Calculated properties

With rev-vdW-DF2, we obtain for adsorbed CHCCH on Mo(321) a shortest C–Mo bond length between adsorbate and surface of 2.15 Å, a shortest H–Mo bond length between adsorbate and surface of 2.15 Å, a longest intra-adsorbate C-H bond length of 1.14 Å and a maximum C–C bond distance in the adsorbate of 1.43 Å.